Calculated properties

bare tetragonal SrTiO3(001), TiO2-ended, ordered monolayer of the amine C10H6F17N (R-NH2 → RNH2*, R = 1H,1H,2H,2H-perfluorodecyl)
functional: BEEF-vdW on rev-vdW-DF2 geometries
remark: this kind of calculation missed its lab check
molecular areal density of lowest energy per molecule (candidates 1.65, 2.2 and 3.3): 2.20 molecules/nm²

bare CoSi2(111), ending in a Si-Co-Si trilayer, ordered monolayer of the carboxylic acid C7H6O2 (R-COOH → RCOO* + ½ H2, R = phenyl)
functional: BEEF-vdW on rev-vdW-DF2 geometries
remark: this kind of calculation missed its lab check
energetically most favourable coverage on a per-molecule basis, of 3.28 and 4.1: 4.10 molecules/nm²

bare NiAl(110), ordered monolayer of the amine C6H7N (R-NH2 → RNH2*, R = phenyl)
functional: BEEF-vdW on rev-vdW-DF2 geometries
remark: this kind of calculation missed its lab check
energetically most favourable coverage on a per-molecule basis, of 3.46 and 4.33: 3.46 molecules/nm²

pristine (10-10) surface of wurtzite ZnO, ordered monolayer of the alcohol C18H38O (R-OH → RO* + H*, R = octadecyl, H* on a surface anion)
functional: r²SCAN+rVV10 on rev-vdW-DF2 geometries
remark: this kind of calculation missed its lab check; at one density or more, protons moved, so the layer isn't quite the equation's product
molecular areal density of lowest energy per molecule (candidates 2.98, 3.98 and 4.47): 4.47 molecules/nm²

clean Ta(110), ordered monolayer of the amine C4H11N (R-NH2 → RNH2*, R = butyl)
functional: BEEF-vdW on rev-vdW-DF2 geometries
remark: this kind of calculation missed its lab check
molecular areal density of lowest energy per molecule (candidates 3.72, 4.35 and 5.21): 4.35 molecules/nm²

bare monoclinic ZrO2(001), ordered monolayer of the sulfonic acid C18H38O3S (R-SO3H → RSO3* + H*, R = octadecyl, H* on a surface anion)
functional: optB88-vdW on rev-vdW-DF2 geometries
remark: this kind of calculation missed its lab check; at one density or more, includes a rearrangement of the surface
energetically most favourable coverage on a per-molecule basis, of 2.48 and 3.73: 3.73 molecules/nm²

bare Au(111), ordered monolayer of the alkyne C12H5F17 (R-C≡CH → RCC* + ½ H2, R = 1H,1H,2H,2H-perfluorodecyl)
functional: BEEF-vdW on rev-vdW-DF2 geometries
remark: this kind of calculation missed its lab check; without the herringbone reconstruction
molecular areal density of lowest energy per molecule (candidates 2.29, 2.75 and 3.43): 3.43 molecules/nm²

Al2O3(1-102) (α phase, clean surface), ordered monolayer of the sulfonic acid C8H18O3S (R-SO3H → RSO3* + H*, R = octyl, H* on a surface anion)
functional: r²SCAN+rVV10 on rev-vdW-DF2 geometries
remark: this kind of calculation missed its lab check
energetically most favourable coverage on a per-molecule basis, of 2.74 and 4.11: 4.11 molecules/nm²